DFT results

Calculations on the (110) surface of Zr6In2N in Fm-3m (ending in half a plane of Zr over Zr2In2N) with DFT (r2SCAN) yield a work function of 3.52 eV. With DFT (r2SCAN), we obtain for the (0001) surface of LaMgPt in P-62m (ending in La3Pt over Mg3Pt2) a work function of 2.82 eV. With DFT (r2SCAN), we obtain for the (10-11) trigonal Ti6In2N surface in P-3m1 (terminated by 2 Ti over In) a work function of 3.49 eV. Calculations on the (0 1 1) orthorhombic VIr2Al8 surface in Immm (terminated by half a plane of V over Al) with DFT (r2SCAN) yield a work function of 3.52 eV. With DFT (r2SCAN), we obtain for the (1 1 0) face-centered cubic Co surface (terminated by Co over Co) a work function of 4.55 eV. In the lab, Co (fcc, Fm-3m) shows a work function of 5 eV. With DFT (r2SCAN), we obtain for the (0 0 1) monoclinic Ca2Fe9O13 surface in C2/m (terminated by half a plane of CaO over O) a work function of 2.95 eV. Calculations on the (10-11) trigonal TiNbC surface in P3m1 (terminated by Nb over C) with DFT (r2SCAN) yield a work function of 3.90 eV. Calculations on the (1 1 0) tetragonal Ba3Ta5O15 surface in P4/mbm (terminated by half a plane of Ba over O) with DFT (r2SCAN) yield a work function of 2.44 eV.